Simulation summary

Compound & Symmetry & Theory & Remark & net spin moment [μB/atom] \\
\hline
Cu3Mn & R-3m & DFT-HSE06 & not the ground state & 1.1 \\